Calculated properties

formula	symmetry	theory	computed band gap [eV]
Bi₂In₄S₉	P2₁/m	HSE06+D3	2.53